DFT results

pristine (010) facet of Pnma NiSi (smallest lattice constant b), surface Ni atom (bonded to 5 Si, and to Se of the adsorbate; level with the adsorbate-free surface's top heavy atom) beside reacted H2Se (split into Se (on Ni and Si) and 2 × H (on Si)), coverage 0.89 per nm² | r2SCAN ΔSCF on r2SCAN+rVV10 geometries (remark: its lab check passed, but had no case like this; the thin slab distorts; the surface is metastable, as it has a lower form; other products may be lower) | ΔE_B(Ni 2p3/2) relative to the substrate line -0.69 eV | Ni 2p3/2 XPS shift due to initial-state effects, measured from the substrate's own peak -0.47 eV | Ni 2p3/2 core-level shift from the substrate line (final-state part only) -0.22 eV